Computed values

Compound	Symmetry	Method	Remark	Alloy formation enthalpy from the Fm-3m parent compounds ZnO and CdO [meV per atom]
cubic ordered Zn0.75Cd0.25O	Pm-3m	LDA	doubtful: the cell and its end members may not have kept one structure	102.3
cubic ordered Zn0.25Cd0.75O	Pm-3m	vdW-DF3-opt2	doubtful: the cell and its end members may not have kept one structure	70.60